Calculated properties

Ga3Ba2Si in P6/mmm, hexagonal, ε_biax = -1% in the (11-20) plane by optPBE-vdW -> volume 28 Å³ per atom